Calculated properties

[Bi(NH2OH)2(H2O)6]³⁺(aq), distorted dodecahedral, singlet, ligand bound by 2 O on N, protonated at amine N ×2; ligand, in any protonation state: hydroxylamine
functional: ωB97M-V/SMD//B3LYP-D4 with no outer waters
energy of the highest occupied molecular orbital: -10.692 eV
LUMO energy (may be a diffuse state): 0.342 eV
implicit-solvent free energy of solvation: -1705.9 kJ/mol
μ about the COM: 6.35 D

[Ge(C2H3NO2)(OH)3]- in aqueous media, trigonal bipyramidal, singlet, ligand bound by 1 O on N and 1 carbonyl O; ligand, in any protonation state: acetohydroxamate
functional: ωB97M-V/SMD//B3LYP-D4 with no outer waters
energy of the highest occupied molecular orbital: -8.604 eV
LUMO energy (may be a diffuse state): 0.753 eV
implicit-solvent free energy of solvation: -276.6 kJ/mol
μ about the COM: 3.61 D